Calculated properties

At the HSE level, the S(O)-H(i) associate in monoclinic HfO2 (P21/c) (at the O site with 3 Hf neighbors (average distance 2.08 Å), spin moment 0 μB in the +1 charge state and 1 μB in the 0 charge state) (remark: one charge is never the lowest (negative U); from an extrapolated curve; such barriers missed their lab check, and real ones can be far lower) shows a height of the crossing point above the initial-state minimum in the configuration coordinate diagram, electron capture at q = +1 of 0.06 eV and a ΔEb for e⁻ capture (Marcus), initial charge state +1 of 0.08 eV.